Task: estimate the r²SCAN-L result for Al on the Si site (AlSi) in HfSn2SiO8 (I-4m2) (1 of 4 replaced) (remark: doubtful: it includes the strain energy of another functional's geometry).
Answer: substitution energy E_sub 2.01 eV

Q: What does MACE-MPA-0 (machine-learned potential) give for Nb on the Zr site (NbZr) (site 3 of 4) in HfZr4CN4 (I4mm) (1 of 20 replaced)?
A: The substitution energy E_sub is 1.37 eV.